DFT results

According to r2SCAN, diamond-cubic Ge (Fd-3m) has a speed of sound (longitudinal, polycrystalline) of 5.245 km/s, a shear sound speed (polycrystalline) of 3.216 km/s and a Debye characteristic temperature from elastic data of 372.2 K. Experimentally, it has a longitudinal speed of sound of 5400 m/s, or 5.4 km/s, a transverse speed of sound of 3.207 km/s (cubic, 0 K) and a Debye temperature of 370 K (diamond, 0 K).